Computed values

At the RPBE + dilute-defect thermodynamics level, Al3Hf [I4/mmm] (0.2 at.% excess Al, D022 structure) (remark: the same calculation in r2SCAN missed its lab check on diffusion in compounds; a lower path may exist) shows an effective activation energy for Hf interstitial-mediated diffusion in the basal plane at 300 °C (formation + migration) of 4.74 eV.